Simulation summary

4H-SiC, point defect S_C, 4H, hexagonal carbon site, +2 charge state, defect density 1e20 cm⁻³, electron-phonon scattering neglected, isotropic average by PBEsol (partly with r²SCAN force constants) + T-matrix and Boltzmann transport (remark: the same calculation in r2SCAN missed its lab check on dopants that give free carriers) → lattice thermal conductivity κL at 300 K in the mass-only approximation for defect scattering 339 W m⁻¹ K⁻¹
wurtzite BeO (space group #186), point defect Zn_Be, direction-averaged, defect charge -2, carrier-phonon scattering not included by r²SCAN + T-matrix and Boltzmann transport (remark: this method missed its lab check on dopants that give free carriers; the defect's scattering is probably a little low) → κph (T = 300 K, n_def = 1 × 10¹⁷ cm⁻³) 352 W m⁻¹ K⁻¹, 300 K lattice thermal conductivity at a defect density of 1E18 cm-3 341 W m⁻¹ K⁻¹, lattice thermal conductivity (LTC) with 1 × 10^19 defects/cm^3 at T = 300 K 267 W m⁻¹ K⁻¹, κL at 300 K with 1 × 10²⁰ defects/cm³ 105 W m⁻¹ K⁻¹, lattice part of the thermal conductivity at 300 K with 1 × 10²¹ defects per cm³ 27.1 W m⁻¹ K⁻¹
C (space group Fd-3m), Cr on C's site, neutral, 2 unpaired electrons by r²SCAN + T-matrix and Boltzmann transport (remark: this method missed its lab check; leaves out scattering by the defect's spin or reorientation; rough, as it's largely extrapolated to long waves) → lattice part of the thermal conductivity at 300 K with 1 × 10²¹ defects per cm³ 176 W m⁻¹ K⁻¹
wurtzite ZnO (space group P63mc), Ta on Zn's site, charge +3, no free-carrier scattering, 1e20 defects/cm³ by PBEsol (partly with r²SCAN force constants) + T-matrix and Boltzmann transport (remark: the same calculation in r2SCAN missed its lab check on dopants that give free carriers; the defect's scattering is probably a little low) → lattice thermal conductivity perpendicular to the c axis at 300 K 19.5 W m⁻¹ K⁻¹, κph(300 K) along c 19.1 W m⁻¹ K⁻¹
zinc-blende BP (space group F-43m), Co on B's site, charge +1, 1 unpaired electron, no free-carrier scattering, 1e20 defects/cm³ by HSE06 (partly with r²SCAN force constants) + T-matrix and Boltzmann transport (remark: the same calculation in r2SCAN missed its lab check on dopants that give free carriers; leaves out scattering by the defect's spin or reorientation; rough, as its spin state depends on the k-points) → lattice thermal conductivity κL at 300 K in the mass-only approximation for defect scattering 213 W m⁻¹ K⁻¹, lattice thermal conductivity at 300 K with defect scattering from force-constant changes only 112 W m⁻¹ K⁻¹
wurtzite InN (space group #186), point defect Ge_In, q = +1, defect density 1×10²⁰ cm⁻³, without phonon-carrier scattering, orientational average by HSE06 (partly with r²SCAN force constants) + T-matrix and Boltzmann transport (remark: the same calculation in r2SCAN missed its lab check on dopants that give free carriers; the defect's scattering is probably a little low) → lattice thermal conductivity at 300 K with defect scattering from force-constant changes only 88.1 W m⁻¹ K⁻¹
diamond-cubic Ge (space group #227), point defect P_Ge, charge +1, defect conc. 1E20 cm-3, w/o free-carrier scattering by r²SCAN + T-matrix and Boltzmann transport (remark: this method missed its lab check on dopants that give free carriers) → lattice thermal conductivity κL at 300 K in the mass-only approximation for defect scattering 55.2 W m⁻¹ K⁻¹, lattice thermal conductivity at 300 K with defect scattering from force-constant changes only 56.7 W m⁻¹ K⁻¹
cubic AlP, point defect Si_Al, charge +1, defect conc. 1E20 cm-3, w/o free-carrier scattering by HSE06 (partly with r²SCAN force constants) + T-matrix and Boltzmann transport (remark: the same calculation in r2SCAN missed its lab check on dopants that give free carriers) → lattice thermal conductivity κL at 300 K in the mass-only approximation for defect scattering 105 W m⁻¹ K⁻¹
beta-Ga2O3 (space group #12), point defect Sb_Ga, oct. Ga site, uncharged, defect conc. 1E20/cm³, cell edges a > c > b by HSE06 (partly with r²SCAN force constants) + T-matrix and Boltzmann transport (remark: the same calculation in r2SCAN missed its lab check) → lattice thermal conductivity along the a axis at 300 K 9.43 W m⁻¹ K⁻¹, lattice contribution to the thermal conductivity along [010] at 300 K 15.3 W m⁻¹ K⁻¹, lattice contribution to the thermal conductivity normal to both the a and b axes at 300 K 12.8 W m⁻¹ K⁻¹
β-Si3N4, point defect Pt_Si, 1×10²⁰ cm⁻³ defects in the -4 charge state, Pt displaced from the lattice site on relaxation, without phonon–carrier scattering by r²SCAN + T-matrix and Boltzmann transport (remark: this method missed its lab check on dopants that give free carriers; the defect's scattering is probably a little low; this method makes the pure crystal's conductivity far too high) → lattice thermal conductivity perpendicular to the c axis at 300 K 34.4 W m⁻¹ K⁻¹, κph(300 K) along c 61.1 W m⁻¹ K⁻¹
ZnInGaO4 (space group R3m), Sb on Ga's site, ordered model, charge +2, no free-carrier scattering, 1e20 defects/cm³, averaged over directions by HSE06 (partly with r²SCAN force constants) + T-matrix and Boltzmann transport (remark: the same calculation in r2SCAN missed its lab check on dopants that give free carriers; the real, disordered material conducts heat much less well) → lattice thermal conductivity κL at 300 K in the mass-only approximation for defect scattering 24.4 W m⁻¹ K⁻¹
MgO (space group Fm-3m), Sn on Mg's site, neutral, 1e20 defects/cm³ by r²SCAN + T-matrix and Boltzmann transport (remark: this method missed its lab check) → lattice thermal conductivity at 300 K with a boundary scattering length of 20 nm 15.4 W m⁻¹ K⁻¹, lattice thermal conductivity at 300 K with a boundary scattering length of 100 nm 22.6 W m⁻¹ K⁻¹, lattice thermal conductivity at 300 K with a boundary scattering length of 1000 nm 29.1 W m⁻¹ K⁻¹
α-Al2O3, point defect P_O, q = -1, defect density 1×10²⁰ cm⁻³, without phonon-carrier scattering, orientational average by PBEsol (partly with r²SCAN force constants) + T-matrix and Boltzmann transport (remark: the same calculation in r2SCAN missed its lab check on dopants that give free carriers; the defect's scattering is probably a little low) → lattice thermal conductivity at 300 K with a boundary scattering length of 20 nm 9.92 W m⁻¹ K⁻¹, lattice thermal conductivity at 300 K with a boundary scattering length of 100 nm 15.3 W m⁻¹ K⁻¹, lattice thermal conductivity at 300 K with a boundary scattering length of 1000 nm 22.4 W m⁻¹ K⁻¹
cubic BN (space group #216), point defect Zr_B, charge +1, defect conc. 1E20 cm-3, w/o free-carrier scattering by HSE06 (partly with r²SCAN force constants) + T-matrix and Boltzmann transport (remark: the same calculation in r2SCAN missed its lab check on dopants that give free carriers; the defect's scattering is probably a little low; from a small supercell, whose images affect the defect strongly) → lattice thermal conductivity at 300 K with a boundary scattering length of 20 nm 55.8 W m⁻¹ K⁻¹, lattice thermal conductivity at 300 K with a boundary scattering length of 100 nm 130 W m⁻¹ K⁻¹, lattice thermal conductivity at 300 K with a boundary scattering length of 1000 nm 207 W m⁻¹ K⁻¹
monoclinic ZrO2, point defect In_Zr, direction-averaged, defect charge -1, carrier-phonon scattering not included by r²SCAN + T-matrix and Boltzmann transport (remark: this method missed its lab check on dopants that give free carriers; the defect's scattering is probably a little low; the host's anharmonic force constants fit less well than usual) → κph (T = 300 K, n_def = 1 × 10¹⁷ cm⁻³) 10.8 W m⁻¹ K⁻¹, 300 K lattice thermal conductivity at a defect density of 1E18 cm-3 10.8 W m⁻¹ K⁻¹, lattice thermal conductivity (LTC) with 1 × 10^19 defects/cm^3 at T = 300 K 10.7 W m⁻¹ K⁻¹, κL at 300 K with 1 × 10²⁰ defects/cm³ 10.1 W m⁻¹ K⁻¹, lattice part of the thermal conductivity at 300 K with 1 × 10²¹ defects per cm³ 7.37 W m⁻¹ K⁻¹
bixbyite In2O3, point defect F_i, charge -1, defect conc. 1E20 cm-3, w/o free-carrier scattering by HSE06 (partly with r²SCAN force constants) + T-matrix and Boltzmann transport (remark: the same calculation in r2SCAN missed its lab check on dopants that give free carriers; the defect's scattering is probably a little low) → LTC at 300 K with the defect modelled as massless and altering only the interatomic force constants 12.1 W m⁻¹ K⁻¹
zinc-blende InP, point defect Si_P, charge -1, defect conc. 1E20 cm-3, w/o free-carrier scattering by r²SCAN + T-matrix and Boltzmann transport (remark: this method missed its lab check on dopants that give free carriers; the change in the bonds probably reaches beyond the atoms calculated) → lattice thermal conductivity κL at 300 K in the mass-only approximation for defect scattering 64.1 W m⁻¹ K⁻¹
zinc-blende InAs (space group #216), point defect Li_i, charge +1, defect conc. 1E20 cm-3, w/o free-carrier scattering by PBEsol (partly with r²SCAN force constants) + T-matrix and Boltzmann transport (remark: the same calculation in r2SCAN missed its lab check on dopants that give free carriers; the defect's scattering is probably a little low; the host's gap nearly or wholly closes in this functional) → LTC at 300 K with the defect modelled as massless and altering only the interatomic force constants 16.8 W m⁻¹ K⁻¹
wurtzite GaN (space group P63mc), Mg on Ga's site, charge -1, no free-carrier scattering, 1e20 defects/cm³ by r²SCAN + T-matrix and Boltzmann transport (remark: this method missed its lab check on dopants that give free carriers; the defect's scattering is probably a little low) → lattice thermal conductivity perpendicular to the c axis at 300 K 167 W m⁻¹ K⁻¹, κph(300 K) along c 163 W m⁻¹ K⁻¹
wurtzite AlN, point defect P_Al, q = -2, P relaxed off-site, no electron–phonon scattering, defect density 1e20 cm⁻³, isotropic average by r²SCAN + T-matrix and Boltzmann transport (remark: this method missed its lab check on dopants that give free carriers; the defect's scattering is probably a little low) → lattice thermal conductivity at 300 K with defect scattering from force-constant changes only 98.1 W m⁻¹ K⁻¹
zinc-blende BAs by HSE06 (partly with r²SCAN force constants) + Boltzmann transport (3- and 4-phonon and isotope scattering) (remark: only informally compared with measurements) → lattice thermal conductivity at 300 K with a boundary scattering length of 20 nm 25.3 W m⁻¹ K⁻¹, lattice thermal conductivity at 300 K with a boundary scattering length of 100 nm 114 W m⁻¹ K⁻¹, lattice thermal conductivity at 300 K with a boundary scattering length of 1000 nm 656 W m⁻¹ K⁻¹
c-Si, point defect B_Si, charge -1, defect conc. 1E20 cm-3, w/o free-carrier scattering by r²SCAN + T-matrix and Boltzmann transport (remark: this method missed its lab check on dopants that give free carriers) → lattice thermal conductivity κL at 300 K in the mass-only approximation for defect scattering 144 W m⁻¹ K⁻¹, lattice thermal conductivity at 300 K with defect scattering from force-constant changes only 141 W m⁻¹ K⁻¹
zinc-blende GaP (space group #216), point defect Ge_Ga, charge state +1, free-carrier scattering neglected by HSE06 (partly with r²SCAN force constants) + T-matrix and Boltzmann transport (remark: the same calculation in r2SCAN missed its lab check on dopants that give free carriers; the defect's scattering is probably a little low) → κph (T = 300 K, n_def = 1 × 10¹⁷ cm⁻³) 114 W m⁻¹ K⁻¹, 300 K lattice thermal conductivity at a defect density of 1E18 cm-3 114 W m⁻¹ K⁻¹, lattice thermal conductivity (LTC) with 1 × 10^19 defects/cm^3 at T = 300 K 113 W m⁻¹ K⁻¹, κL at 300 K with 1 × 10²⁰ defects/cm³ 104 W m⁻¹ K⁻¹, lattice part of the thermal conductivity at 300 K with 1 × 10²¹ defects per cm³ 70.4 W m⁻¹ K⁻¹
zinc-blende GaAs (space group F-43m), P on Ga's site, charge +2, no free-carrier scattering, 1e20 defects/cm³ by r²SCAN + T-matrix and Boltzmann transport (remark: this method missed its lab check on dopants that give free carriers; the defect's scattering is probably a little low) → lattice thermal conductivity at 300 K with defect scattering from force-constant changes only 34.1 W m⁻¹ K⁻¹